At the GGA-PBE level, ordered AlP0.8As0.2 [I-4, No. 82] shows a static dielectric constant of 10.7.
At the mBJ level, anatase HfO2 [I41/amd] shows a computed widest band gap in the vicinity of the Fermi level of 6.143 eV and a computed E_LUMO − E_HOMO of 6.143 eV. Experiment gives HfO2 (monoclinic, P21/c) a band gap of 5.8 eV.